Relaxed structures from a DFT study of these cases:
- an N vacancy with added H near the interface of SiO2 on GaN(1-100)
- an N vacancy near the interface of SiO2 on GaN(1-100)

They can include metastable forms and reference structures, such as a clean host or a free molecule. Learned potentials proposed many of the starting structures, and made any amorphous part.

A periodic cell (Ga80H5N79O70Si35, charge +2), relaxed in r2SCAN:
269
Lattice="12.7344 0 0 0 10.3688 0 -0.7418 0.9081 25.2844" pbc="T T T"
N 10.893 4.669 0.431
Ga 10.904 2.692 0.601
N 4.558 4.779 0.581
Ga 1.384 8.009 0.598
N 1.457 10.002 0.615
Ga 1.402 2.76 0.708
N 7.706 4.551 0.681
N 1.388 4.708 0.67
Ga 10.923 7.914 0.689
Ga 7.736 7.965 0.681
N 10.842 9.861 0.683
Ga 4.589 2.829 0.794
Ga 4.545 8.001 0.773
N 4.617 9.957 0.824
Ga 7.726 2.645 0.946
N 7.693 9.934 0.905
Ga 12.519 0.198 1.508
Ga 9.326 5.312 1.537
Ga 12.48 5.385 1.47
N 12.508 2.145 1.585
Ga 2.971 5.432 1.565
Ga 6.159 5.367 1.612
N 9.33 7.26 1.637
N 12.55 7.334 1.597
Ga 2.989 0.228 1.695
Ga 9.333 0.166 1.737
N 9.401 2.107 1.729
N 2.985 2.178 1.689
N 6.152 7.31 1.666
N 2.918 7.372 1.658
Ga 6.141 0.206 1.834
N 6.105 2.145 1.832
Ga 12.518 2.767 3.416
N 9.355 4.713 3.414
N 12.517 4.729 3.35
N 2.985 4.751 3.415
Ga 12.543 7.952 3.424
N 12.538 9.915 3.39
Ga 2.981 2.795 3.498
Ga 9.378 2.763 3.518
N 6.159 4.739 3.469
Ga 6.164 7.934 3.499
Ga 9.352 7.912 3.463
Ga 2.953 7.965 3.485
N 2.979 9.92 3.509
N 9.355 9.868 3.539
Ga 6.154 2.79 3.598
N 6.155 9.882 3.614
Ga 1.37 5.367 4.315
Ga 10.955 5.357 4.326
Ga 1.367 0.188 4.367
Ga 10.97 0.16 4.377
N 1.369 2.142 4.38
N 7.781 2.119 4.447
N 10.969 2.115 4.413
Ga 4.559 5.378 4.372
Ga 7.772 5.355 4.363
N 1.37 7.316 4.409
N 4.551 7.322 4.417
N 7.764 7.298 4.415
N 10.964 7.305 4.387
Ga 4.553 0.181 4.461
Ga 7.773 0.162 4.451
N 4.547 2.134 4.462
Ga 1.387 2.763 6.205
Ga 10.961 2.753 6.226
N 1.396 4.718 6.177
N 4.583 4.721 6.22
N 7.778 4.708 6.216
N 10.96 4.71 6.191
Ga 1.396 7.949 6.229
Ga 4.575 7.948 6.245
Ga 7.773 7.937 6.237
Ga 10.972 7.937 6.216
N 1.393 9.902 6.223
N 10.967 9.888 6.232
Ga 4.573 2.767 6.265
Ga 7.783 2.754 6.258
N 4.572 9.896 6.297
N 7.775 9.885 6.286
Ga -0.183 5.35 7.1
Ga 9.375 5.338 7.111
Ga 2.983 5.357 7.106
Ga 6.182 5.351 7.115
N 9.381 7.288 7.148
Ga -0.185 10.529 7.144
N -0.191 2.112 7.152
N 2.97 2.12 7.152
N 6.183 2.114 7.168
N 9.377 2.111 7.183
N -0.177 7.299 7.191
N 2.98 7.309 7.186
N 6.175 7.301 7.17
Ga 2.969 10.537 7.165
Ga 6.18 10.529 7.177
Ga 9.379 10.526 7.151
Ga -0.186 2.741 8.962
Ga 6.197 2.744 8.979
Ga 9.37 2.731 9.008
Ga 2.994 2.755 8.96
N -0.163 4.702 8.958
N 3.006 4.713 8.953
N 6.194 4.702 8.966
N 9.379 4.69 8.978
Ga -0.147 7.941 9.016
Ga 6.186 7.941 8.992
Ga 9.385 7.931 8.954
Ga 3.013 7.954 9.008
N -0.178 9.879 8.994
N 2.981 9.897 9.021
N 6.194 9.886 9.033
N 9.379 9.876 9
Ga 10.985 5.316 9.838
N 1.399 2.096 9.874
N 4.596 2.109 9.873
N 10.971 2.092 9.933
Ga 7.775 5.328 9.856
Ga 1.43 5.362 9.854
Ga 4.6 5.36 9.853
N 7.804 7.281 9.896
N 10.984 7.263 9.929
Ga 1.385 10.509 9.944
Ga 4.585 10.523 9.918
Ga 7.796 10.514 9.928
Ga 10.973 10.507 9.901
N 7.773 2.097 9.952
N 1.444 7.314 10.034
N 4.596 7.311 9.963
Ga 1.421 2.744 11.652
Ga 4.592 2.771 11.659
N 7.768 4.641 11.731
N 11.003 4.64 11.713
N 1.453 4.737 11.674
N 4.616 4.731 11.672
Ga 7.812 7.936 11.693
Ga 10.88 7.957 11.687
N 10.957 9.85 11.732
Ga 7.73 2.697 11.787
Ga 11.007 2.667 11.761
Ga 1.621 7.995 11.85
Ga 4.656 7.96 11.796
N 1.371 9.875 11.806
N 4.574 9.895 11.758
N 7.823 9.877 11.801
Ga 9.387 5.24 12.424
N 3.002 2.171 12.548
N 9.37 2.1 12.646
Ga -0.125 5.157 12.613
Ga 3.049 5.364 12.632
N 9.382 7.149 12.638
N 6.299 7.248 12.647
N -0.127 2.059 12.691
N 6.126 2.06 12.725
Ga 6.174 5.294 12.659
O -0.159 7.165 12.665
Ga 6.17 10.47 12.706
Ga 9.407 10.516 12.733
Ga 2.989 10.568 12.737
Ga -0.208 10.377 12.898
N 3.147 7.353 12.982
H 9.391 2.357 13.637
H -0.326 7.405 13.601
Si 2.979 2.847 14.182
O 6.147 4.332 14.204
O -0.121 4.362 14.219
O 3.016 4.436 14.156
O 6.199 9.476 14.239
H 2.811 10.246 14.207
Si 0.11 2.765 14.286
Si 5.84 2.762 14.335
Si 6.397 7.896 14.291
Si 9.38 7.137 14.399
O 9.836 10.217 14.499
O 10.782 7.864 14.739
O 1.585 2.334 14.819
O 4.35 2.318 14.837
O 9.631 5.556 14.839
Si 3.576 7.566 14.795
Si 11.245 9.489 14.848
O 5.138 7.069 14.929
O 7.891 7.537 14.894
O 11.777 2.083 15.271
O 6.757 2.036 15.414
O 2.447 6.65 15.486
O 3.668 8.972 15.633
O 8.55 3.625 16.14
O 11.922 9.397 16.297
Si 9.617 4.783 16.361
Si 7.427 2.634 16.749
Si 11.615 2.56 16.82
O 11.012 4.077 16.753
Si 2.114 6.657 17.097
O 0.607 7.25 17.19
Si 3.569 9.148 17.274
O 8.043 1.324 17.416
O 10.677 1.425 17.441
O 0.317 2.589 17.546
O 9.187 5.8 17.519
Si 12.206 8.363 17.539
O 2.296 10.148 17.497
O 3.226 7.63 17.744
O 6.527 3.44 17.811
O 2.349 5.226 17.779
O 10.899 7.594 18.035
O 4.87 9.611 18.122
Si 9.351 1.162 18.316
O -0.035 9.369 18.675
Si 9.762 6.707 18.756
Si 1.415 10.029 18.872
O 9.317 10.036 18.86
O 4.27 3.766 18.991
O 5.626 1.466 19.227
Si 0.61 2.53 19.153
Si 5.709 3.061 19.177
Si 2.879 4.558 19.17
O 8.541 7.626 19.281
O 9.356 2.314 19.451
Si 5.441 10.27 19.525
O 1.175 1.079 19.572
O 1.723 3.557 19.623
O 2.269 8.991 19.736
O 11.95 2.924 19.834
Si 8.445 9.127 19.883
O 6.885 9.604 19.937
O 10.38 5.847 19.992
O 3.012 5.635 20.352
Si 10.578 2.45 20.524
O 6.46 3.517 20.545
O 4.33 10.19 20.722
O 10.831 0.974 21.074
O 5.527 5.824 21.133
Si 3.148 9.112 21.075
O 8.19 5.397 21.199
O 9.3 9.193 21.277
Si 9.787 5.195 21.375
O 3.995 7.806 21.401
O 10.137 3.623 21.52
Si 6.72 4.805 21.494
Si 4.003 6.218 21.472
O 12.003 9.016 21.769
Si 10.649 9.931 21.84
O 1.998 9.29 22.17
O 10.413 5.838 22.739
Si 0.512 9.33 22.804
O 3.499 5.786 22.976
O 6.672 4.619 23.11
O 0.247 10.909 23.15
O 10.522 10.364 23.38
O 8.209 11.01 23.835
O 2.609 0.869 23.859
O 8.268 6.52 23.937
O 5.42 11.024 23.891
Si 9.873 6.457 24.139
O 5.623 6.751 24.107
O 0.505 8.427 24.14
Si 6.888 5.775 24.225
Si 9.735 1.001 24.322
Si 1.081 1.284 24.281
Si 4.022 6.562 24.304
O 10.089 2.565 24.374
O 0.796 2.85 24.383
O 10.399 7.924 24.409
Si 6.852 1.131 24.546
Si 4.023 1.262 24.5
O 4.083 2.856 24.537
O 3.455 8.041 24.494
H 7.055 8.665 24.46
O 6.945 2.706 24.66
H 0.671 5.932 24.98

A periodic cell (Ga80H5N79O70Si35, charge +2), relaxed in r2SCAN:
269
Lattice="12.7344 0 0 0 10.3688 0 -0.7418 0.9081 25.2844" pbc="T T T"
N 10.859 4.71 0.523
Ga 10.884 2.734 0.611
N 4.554 4.84 0.603
Ga 10.921 7.94 0.64
Ga 1.379 8.047 0.599
N 10.838 9.893 0.632
N 1.447 10.033 0.583
Ga 1.384 2.8 0.652
N 7.693 4.627 0.72
N 1.368 4.755 0.66
Ga 7.727 8.021 0.674
Ga 4.576 2.887 0.774
Ga 4.531 8.058 0.754
N 4.604 10.015 0.803
Ga 7.715 2.709 0.935
N 7.683 9.984 0.894
Ga 12.508 0.248 1.471
Ga 12.47 5.439 1.49
N 12.502 2.197 1.57
Ga 6.139 5.44 1.636
Ga 9.304 5.382 1.585
Ga 2.952 5.489 1.563
N 9.327 7.328 1.626
N 12.536 7.391 1.589
Ga 9.33 0.22 1.705
Ga 2.971 0.293 1.661
N 2.962 2.244 1.663
N 9.382 2.163 1.733
N 2.912 7.429 1.655
N 6.138 7.38 1.657
Ga 6.129 0.276 1.808
N 6.091 2.215 1.82
Ga 12.501 2.846 3.4
N 2.956 4.833 3.421
N 12.496 4.808 3.368
Ga 9.337 7.999 3.448
Ga 12.52 8.036 3.407
N 12.515 9.998 3.367
Ga 9.355 2.844 3.514
Ga 2.952 2.878 3.473
N 6.132 4.825 3.49
N 9.328 4.796 3.45
Ga 2.933 8.049 3.47
Ga 6.142 8.024 3.482
N 2.953 10.006 3.483
N 9.34 9.954 3.521
Ga 6.131 2.876 3.583
N 6.135 9.972 3.593
Ga 1.343 0.283 4.341
Ga 1.346 5.461 4.323
Ga 10.935 5.451 4.339
Ga 4.528 0.281 4.423
Ga 7.753 0.26 4.422
Ga 10.952 0.258 4.354
N 1.347 2.236 4.375
N 4.52 2.233 4.448
N 7.755 2.217 4.444
N 10.951 2.212 4.41
Ga 4.527 5.472 4.378
Ga 7.743 5.453 4.38
N 1.347 7.412 4.398
N 4.531 7.416 4.401
N 7.742 7.396 4.4
N 10.945 7.4 4.381
Ga 1.356 2.884 6.196
Ga 4.541 2.888 6.248
Ga 7.75 2.877 6.249
Ga 10.933 2.878 6.218
N 1.356 4.838 6.196
N 4.54 4.839 6.239
N 7.742 4.829 6.238
N 10.931 4.832 6.209
Ga 1.367 8.066 6.212
Ga 4.545 8.063 6.218
Ga 7.738 8.056 6.214
Ga 10.944 8.057 6.201
N 1.361 10.021 6.204
N 10.941 10.01 6.219
N 4.541 10.012 6.255
N 7.745 10.006 6.261
Ga 2.949 0.301 7.117
Ga 6.141 0.293 7.13
Ga 9.344 0.294 7.114
Ga 12.521 0.296 7.119
N 2.94 2.252 7.146
Ga 2.938 5.482 7.128
Ga 6.143 5.48 7.128
Ga 9.343 5.473 7.123
Ga 12.515 5.485 7.125
N 9.346 7.422 7.122
N 6.15 2.247 7.16
N 9.345 2.247 7.179
N 12.512 2.247 7.157
N -0.205 7.437 7.185
N 2.956 7.433 7.161
N 6.138 7.429 7.154
Ga 9.338 8.078 8.918
Ga -0.225 2.915 8.96
Ga 2.964 2.911 8.951
Ga 6.154 2.903 8.97
Ga 9.326 2.908 8.995
N -0.22 4.869 8.997
N 2.936 4.862 8.997
N 6.144 4.857 8.992
N 9.341 4.856 8.998
Ga -0.177 8.093 9.004
Ga 2.988 8.085 8.974
Ga 6.135 8.085 8.969
N -0.208 10.046 8.995
N 2.969 10.037 8.965
N 6.143 10.032 8.971
N 9.331 10.035 8.971
Ga 1.411 10.698 9.845
Ga 10.908 10.716 9.817
N 1.365 2.281 9.873
N 4.564 2.259 9.868
N 10.924 2.287 9.94
Ga 1.359 5.513 9.937
Ga 4.541 5.512 9.88
Ga 7.736 5.487 9.879
Ga 10.932 5.477 9.913
N 7.757 7.436 9.855
N 10.921 7.442 9.891
Ga 4.558 10.672 9.882
Ga 7.722 10.702 9.852
N 7.735 2.286 9.951
N 1.446 7.472 10
N 4.551 7.462 9.964
H -0.096 6.91 11.518
Ga 1.38 3.006 11.646
Ga 7.727 8.135 11.624
Ga 10.813 8.185 11.639
Ga 4.562 2.93 11.658
N 4.525 4.887 11.704
N 1.444 10.046 11.73
N 4.537 10.036 11.709
N 7.716 10.07 11.671
N 10.891 10.076 11.711
Ga 7.696 2.907 11.798
Ga 10.926 2.935 11.771
N 7.752 4.861 11.783
N 10.926 4.87 11.827
N 1.239 4.963 11.825
Ga 4.595 8.1 11.813
Ga 1.647 8.161 11.841
O -0.169 7.589 12.209
Ga -0.194 10.705 12.294
N 2.959 2.325 12.51
Ga 9.331 5.593 12.539
N -0.161 2.182 12.57
N 6.241 7.411 12.603
Ga 9.273 10.714 12.616
N 6.099 2.224 12.734
N 9.328 2.263 12.665
Ga 2.929 5.471 12.686
Ga 6.108 5.463 12.666
N 9.319 7.522 12.653
Ga 6.122 10.63 12.672
Ga 3.014 10.737 12.722
N 3.076 7.444 13.073
Ga -0.323 5.346 13.161
H 9.34 2.528 13.653
Si 2.907 2.909 14.173
O 2.787 4.493 14.189
O 6.051 4.494 14.198
O 6.067 9.606 14.186
O 9.152 9.881 14.196
H 2.916 10.304 14.169
Si 0.073 2.494 14.29
Si 6.328 8.032 14.258
Si 9.194 8.295 14.287
Si 5.795 2.924 14.354
O -0.297 4.014 14.445
O 1.591 2.16 14.753
O 4.304 2.447 14.816
O 5.153 7.112 14.903
Si 3.575 7.542 14.89
O 7.801 7.669 14.866
O 11.806 1.458 15.042
Si 11.35 6.456 15.012
O 10.577 7.902 14.989
O 10.036 5.409 15.16
O 6.702 2.237 15.462
O 3.673 8.965 15.675
O 2.703 6.537 15.812
O -0.438 6.59 16.288
O 10.508 3.2 16.494
O 8.131 4.088 16.464
Si 9.657 4.554 16.53
Si 11.457 1.914 16.58
Si 7.397 2.69 16.847
O 8.299 1.392 17.099
O 0.11 2.392 17.231
Si 3.885 9.127 17.301
O 10.774 0.723 17.408
Si 2.769 6.356 17.464
O 0.444 8.898 17.456
Si 0.004 7.342 17.658
O 2.739 10.204 17.685
O 9.941 5.447 17.816
O 3.665 7.63 17.911
O 3.411 4.979 18.011
O 5.281 9.595 17.981
O 6.521 3.013 18.146
O 1.286 6.454 18.094
Si 9.356 0.903 18.194
Si 1.382 9.782 18.464
O 11.518 7.327 18.698
Si 0.486 2.293 18.808
O 8.927 9.874 18.802
O 0.715 0.723 19.1
O 1.755 3.204 19.053
Si 10.221 6.438 19.066
O 9.478 2.113 19.27
O 4.287 2.815 19.329
Si 3.15 3.944 19.257
O 8.911 7.345 19.317
Si 5.853 2.526 19.541
O 1.804 8.789 19.642
Si 5.612 9.811 19.589
O 11.996 2.833 19.703
O 6.118 0.961 19.775
Si 8.49 8.79 19.913
O 6.868 8.879 20.076
Si 10.654 2.257 20.391
O 10.601 5.596 20.379
O 4.24 9.607 20.452
O 3.116 4.69 20.684
O 6.454 3.282 20.843
Si 2.909 8.722 20.814
O 10.947 0.756 20.865
O 3.457 7.232 20.921
O 5.525 5.69 21.178
O 8.239 5.144 21.304
O 9.367 9.054 21.265
O 10.148 3.283 21.524
Si 3.928 5.824 21.479
Si 6.72 4.678 21.615
Si 9.818 4.868 21.583
O 12.024 8.888 21.82
Si 10.698 9.835 21.804
O 2.036 9.105 22.104
Si 0.571 9.24 22.788
O 10.366 5.475 22.996
O 3.524 5.738 23.061
O 0.307 10.833 23.094
O 6.643 4.668 23.235
O 10.521 10.444 23.285
O 2.617 0.887 23.817
O 8.201 11.043 23.808
O 5.419 11.076 23.871
O 8.27 6.593 23.963
O 5.622 6.848 24.13
Si 1.078 1.275 24.23
Si 9.863 6.413 24.214
O 0.56 8.397 24.163
Si 9.732 1.046 24.27
O 0.76 2.838 24.342
Si 6.882 5.872 24.274
Si 4.027 6.61 24.323
O 10.066 2.613 24.377
O 10.446 7.884 24.382
Si 6.851 1.168 24.532
Si 4.017 1.306 24.474
O 4.063 2.901 24.521
O 3.44 8.083 24.48
H 7.064 8.733 24.453
O 6.957 2.737 24.668
H 0.642 6.02 24.983

A periodic cell (Ga80H5N79O70Si35, charge +4), relaxed in r2SCAN:
269
Lattice="12.7344 0 0 0 10.3688 0 -0.7418 0.9081 25.2844" pbc="T T T"
N 10.898 4.691 0.417
Ga 10.915 2.716 0.563
N 4.585 4.845 0.623
Ga 10.955 7.929 0.626
Ga 1.402 8.045 0.595
N 10.868 9.876 0.63
N 1.475 10.03 0.595
Ga 1.41 2.797 0.665
N 7.716 4.611 0.689
N 1.405 4.749 0.661
Ga 4.593 2.889 0.783
Ga 7.736 8.025 0.752
Ga 4.54 8.069 0.796
N 4.627 10.015 0.823
Ga 7.735 2.702 0.924
N 7.704 9.976 0.9
Ga 12.533 0.236 1.477
Ga 9.347 5.345 1.526
Ga 12.489 5.417 1.456
N 12.518 2.186 1.565
Ga 6.175 5.419 1.643
Ga 2.975 5.48 1.584
N 9.362 7.301 1.616
N 12.561 7.373 1.587
Ga 9.37 0.21 1.7
Ga 2.99 0.289 1.681
N 2.99 2.239 1.678
N 9.414 2.15 1.712
N 2.924 7.424 1.681
N 6.165 7.371 1.688
Ga 6.148 0.274 1.825
N 6.122 2.208 1.824
N 12.511 4.796 3.348
Ga 12.514 2.833 3.397
N 2.974 4.823 3.437
N 9.352 4.784 3.417
Ga 12.537 8.018 3.413
N 12.533 9.982 3.37
Ga 9.373 2.831 3.503
Ga 2.965 2.868 3.491
N 6.154 4.814 3.498
Ga 2.936 8.039 3.501
Ga 6.15 8.016 3.532
Ga 9.354 7.985 3.463
N 9.356 9.937 3.516
N 2.969 9.995 3.499
Ga 6.148 2.867 3.597
N 6.152 9.959 3.608
Ga 1.353 5.441 4.338
Ga 10.953 5.428 4.339
Ga 7.775 0.246 4.438
Ga 10.972 0.238 4.367
Ga 1.355 0.266 4.363
Ga 4.541 0.267 4.449
N 1.358 2.222 4.379
N 7.78 2.202 4.439
N 10.966 2.195 4.405
Ga 7.773 5.433 4.386
Ga 4.545 5.456 4.401
N 1.353 7.395 4.423
N 4.539 7.402 4.433
N 7.768 7.379 4.415
N 10.963 7.381 4.387
N 4.54 2.219 4.455
Ga 1.36 2.864 6.211
Ga 10.94 2.857 6.226
N 1.36 4.818 6.203
N 7.762 4.811 6.239
N 10.94 4.812 6.205
Ga 10.955 8.034 6.23
N 1.367 9.999 6.216
N 10.95 9.987 6.221
Ga 4.551 2.871 6.267
Ga 7.764 2.859 6.261
N 4.552 4.823 6.252
Ga 1.366 8.043 6.252
Ga 4.542 8.043 6.272
Ga 7.755 8.034 6.255
N 4.547 9.991 6.274
N 7.757 9.983 6.269
Ga -0.207 0.268 7.146
Ga 2.951 0.272 7.146
Ga 9.358 0.267 7.139
N 2.949 2.226 7.147
Ga 2.943 5.46 7.149
Ga 6.152 0.27 7.154
N 6.163 2.225 7.16
N 9.358 2.222 7.179
N 12.517 2.222 7.163
Ga 9.36 5.448 7.154
Ga 6.162 5.455 7.154
Ga 12.518 5.456 7.154
N -0.203 7.41 7.225
N 2.945 7.412 7.216
N 6.149 7.406 7.172
N 9.368 7.4 7.161
Ga -0.224 2.882 8.979
Ga 2.971 2.882 8.96
Ga 6.168 2.878 8.986
Ga 9.333 2.881 9.01
N -0.224 4.836 9.017
N 2.936 4.838 9.003
N 6.164 4.83 9.002
N 9.36 4.83 9.014
Ga 9.359 8.045 8.983
Ga 6.144 8.051 9.009
N -0.208 10.006 9.004
N 2.966 9.997 8.987
N 6.148 10 8.983
N 9.341 10 8.981
Ga -0.183 8.055 9.07
Ga 2.962 8.052 9.062
N 1.376 2.222 9.861
N 4.568 2.225 9.864
N 10.929 2.243 9.942
Ga 7.763 5.449 9.938
Ga 1.354 5.493 9.946
Ga 4.553 5.476 9.892
N 7.768 7.401 9.879
Ga 1.405 10.635 9.881
Ga 4.56 10.637 9.9
Ga 7.732 10.666 9.876
Ga 10.914 10.667 9.851
N 7.746 2.251 9.952
Ga 10.932 5.45 9.976
N 4.55 7.425 9.988
N 10.957 7.41 9.994
N 1.389 7.439 10.13
Ga 1.436 2.897 11.635
Ga 4.581 2.89 11.664
N 4.547 4.846 11.704
Ga 7.766 8.077 11.664
N 4.539 9.992 11.719
N 7.724 10.021 11.68
N 10.9 10.03 11.725
Ga 7.707 2.889 11.808
Ga 10.901 2.864 11.774
N 7.781 4.829 11.798
N 10.894 4.821 11.847
N 1.335 4.877 11.787
Ga 4.591 8.058 11.847
Ga 10.863 8.114 11.762
N 1.42 9.977 11.761
Ga 1.521 8.075 12.017
Ga -0.202 10.665 12.352
N 2.988 2.254 12.526
N -0.139 2.164 12.579
N 6.25 7.38 12.626
Ga 9.273 10.668 12.633
N 6.107 2.189 12.714
N 9.326 2.214 12.674
Ga 2.995 5.429 12.721
Ga 6.143 5.427 12.671
N 9.334 7.475 12.713
Ga 6.135 10.598 12.674
Ga 3.017 10.665 12.732
Ga 9.299 5.473 12.85
Ga -0.239 5.017 12.867
O -0.264 7.863 13.038
N 3.068 7.395 13.124
H 9.343 2.503 13.657
Si 2.939 2.85 14.194
O 2.799 4.43 14.194
O 5.995 4.462 14.193
H 11.674 5.926 14.194
O 6.059 9.593 14.19
O 9.169 9.853 14.219
H 2.907 10.23 14.184
Si 0.12 2.498 14.303
Si 5.81 2.883 14.338
Si 6.338 8.023 14.278
Si 9.171 8.263 14.316
O -0.175 4.058 14.399
O 9.384 5.125 14.624
Si 11.948 7.327 14.57
O 1.618 2.117 14.785
O 4.333 2.376 14.824
O 5.183 7.107 14.936
Si 3.61 7.515 14.943
O 7.791 7.678 14.926
O 11.831 1.496 15.044
O 10.543 7.882 15.077
O 6.772 2.204 15.394
O 3.668 8.955 15.705
O 0.202 7.387 15.785
O 2.844 6.455 15.873
O 10.268 3.221 16.14
Si 9.383 4.582 16.151
Si 11.31 2.065 16.499
O 7.932 4.117 16.655
Si 7.262 2.67 16.871
O 8.159 1.39 17.199
O -0.145 2.697 17.242
O 10.698 0.849 17.337
O 9.917 5.61 17.276
Si 3.919 9.193 17.323
Si 0.132 7.609 17.442
Si 2.812 6.416 17.522
O 0.468 9.18 17.536
O 2.839 10.34 17.694
O 6.207 2.902 18.049
O 1.264 6.588 17.972
O 3.637 7.732 17.979
O 5.331 9.62 18
Si 9.325 0.984 18.195
O 3.464 5.105 18.187
O 11.495 7.327 18.212
Si 1.465 10.022 18.489
Si 10.187 6.459 18.635
Si 0.385 2.522 18.77
O 9.021 9.949 18.839
O 0.783 0.986 19.024
O 1.626 3.484 18.953
O 8.938 7.407 19.04
O 9.475 2.209 19.245
Si 3.081 3.996 19.328
O 4.11 2.763 19.421
Si 5.702 2.514 19.53
Si 5.663 9.805 19.611
O 1.823 9.033 19.692
O 11.97 2.929 19.809
Si 8.559 8.776 19.82
O 6.058 0.982 19.867
O 10.481 5.583 19.981
O 6.948 8.895 20.048
Si 10.597 2.349 20.41
O 4.331 9.508 20.512
O 6.38 3.394 20.726
O 3.064 4.636 20.809
Si 2.924 8.751 20.824
O 10.854 0.847 20.929
O 3.259 7.193 20.886
O 8.158 5.313 21.156
O 5.446 5.789 21.2
O 9.455 8.952 21.188
Si 9.755 5.027 21.328
O 10.041 3.434 21.468
Si 6.674 4.77 21.515
Si 3.845 5.849 21.498
O 12.077 8.944 21.769
Si 10.705 9.835 21.754
O 2.084 9.136 22.152
O 10.335 5.693 22.729
Si 0.596 9.269 22.77
O 3.501 5.789 23.101
O 0.309 10.849 23.119
O 6.68 4.692 23.16
O 10.519 10.36 23.281
O 2.637 0.893 23.836
O 8.217 11 23.822
O 5.44 11.054 23.887
O 8.277 6.639 23.962
Si 9.886 6.442 24.088
O 5.649 6.869 24.143
Si 9.764 1 24.249
Si 1.101 1.286 24.241
Si 6.904 5.868 24.231
O 0.575 8.406 24.151
O 10.107 2.566 24.349
Si 4.049 6.631 24.345
O 0.79 2.847 24.358
O 10.482 7.894 24.368
Si 6.872 1.161 24.523
Si 4.041 1.298 24.483
O 4.115 2.893 24.542
O 3.475 8.11 24.52
H 7.13 8.69 24.505
O 6.994 2.734 24.649
H 0.697 5.993 24.977
